formula  symmetry  system  method  remark  result
FeBeSi  I4mm, No. 107  -  HSE06  -  calculated bandgap energy 1.53 eV
Ni9Be3Si4  P4/mmm, No. 123  -  r2SCAN  -  theoretical density 6.96 g/cm3; energy relative to the most stable decomposition products 28 meV per atom; cohesive energy per atom 4.99 eV/atom; N(E_F) 0.50 per eV per atom
Zn2NCl  P-3m1, No. 164  -  r2SCAN+D4  -  barrier height for layer gliding 0.83 meV/Å^2; barrier height for layer gliding (at the higher-barrier gap where there are two) 0.83 meV/Å^2
ZnTiN2  Pm  (130) surface  r2SCAN+rVV10  may be polar  surface energy 1.98 J m⁻²
BaLaPd4Si4  P4/mmm  -  r2SCAN  -  theoretical density 6.86 g/cm3; energy relative to the most stable decomposition products 61 meV per atom; cohesive energy per atom 4.91 eV/atom; N(E_F) 0.53 per eV per atom
Ag15CuBe8Ge8O32  C2, No. 5  -  HSE06  -  calculated E_g^SOC 1.46 eV; theoretical density 6.26 g/cm3
LiMoP  Pmmn, No. 59  -  r2SCAN  -  atomic volume 15.7 Å³/atom
Sc2P3N7(001) surface  P-421m, No. 113  -  r2SCAN  -  surface energy 1.99 J m⁻²
Tm5Te8  R-3m, No. 166  -  r2SCAN+rVV10  -  formation enthalpy -1.50 eV/atom
Na12CaO7  R-3  -  r2SCAN+rVV10  -  theoretical density 2.42 g/cm3; energy relative to the most stable decomposition products 127 meV per atom; cohesive energy per atom 3.23 eV/atom
PbZn16Hf15O48  R3, No. 146  -  r2SCAN  -  shear modulus G 81 GPa; Young's modulus 212 GPa
Ba3Pd2(0001) surface  P63/mmc, No. 194  slab: large  RPBE  relaxed again to a volume 9% larger than its try's  E_ads(Cl) from RPBE -2.68 eV